Calculated properties

[AM05] Ti4TaNbMo6 in #8 (remark: doubtful: it includes the strain energy of another functional's geometry): Ti2NbMo3–Ti2TaMo3 mixing energy (Amm2 endmembers as reference) = 0.273 meV/atom